Simulation summary

* HfZrO4 (Pc), Y-Ta pair (Y(Hf)–Ta(Hf)), polar orthorhombic phase, Hf and Zr in alternate (001) planes, charge +1, spin 1/2, about C1 symmetry, nucleus: O with 2 Hf at 2.12 to 2.21 Å, 1 Zr at 2.28 Å and 1 O at 2.33 Å, with the most spin: DD-PBE0 on HSE06 geometries (remark: a lower, rearranged state exists) a_iso(¹⁷O) -49.6 MHz, ¹⁷O anisotropic HFCC A_aniso (A∥ = A_iso + 2A_aniso) -86.9 MHz, ¹⁷O NQCC -8.66 MHz, atomic spin population (Voronoi partitioning) 0.549 electrons